Simulation summary

HSE06 run on B₄NPAs₂ (space group No. 6) finished: E_f = -0.1 eV atom⁻¹
PBEsol run on Co-Hf-V compound Co₄Hf₃V (space group No. 229) finished: E_f = -0.3 eV atom⁻¹
HSE06 run on Sr2CuI6 (space group C2/m) (remark: doubtful: it includes the strain energy of another functional's geometry) finished: E_f = -1.3 eV atom⁻¹
LDA run on scandium yttrium nitride Sc₃Y₂N₅ (space group No. 139) finished: E_f = -2.4 eV atom⁻¹
r²SCAN run on Ga2Al3P3As2 (space group Imm2) finished: E_f = -0.6 eV atom⁻¹
MACE-MPA-0 (machine-learned potential) run on Pt-Cu-Ga compound PtCu₂Ga (space group No. 123) finished: E_f = -0.3 eV atom⁻¹
PET-MAD-S 1.6 (machine-learned potential) run on Ti-Ta-Cu compound TiTaCu₂ (space group No. 10) finished: E_f = 0.2 eV atom⁻¹
SevenNet-0 (machine-learned potential) run on strontium aluminum telluride SrAl₂Te₄ (space group No. 97) finished: E_f = -0.9 eV atom⁻¹
PBEsol+D3(BJ) run on ordered In₀.₅Al₀.₂₅Ga₀.₂₅Se (space group No. 1) (remark: doubtful: it includes the strain energy of another functional's geometry) finished: E_f = -0.4 eV atom⁻¹
PET-OMat-S (machine-learned potential) run on Ni-Au-Zn-Cu compound Ni₆Au₃ZnCu₂ (space group No. 12) finished: E_f = 0.0 eV atom⁻¹
PBEsol run on ordered Ag₂ZnSiSe₁.₅S₂.₅ (space group No. 1) finished: E_f = -0.5 eV atom⁻¹
revTPSS run on magnesium platinum silicide Mg₂Pt₃Si (space group No. 166) (remark: doubtful: it includes the strain energy of another functional's geometry) finished: E_f = -0.8 eV atom⁻¹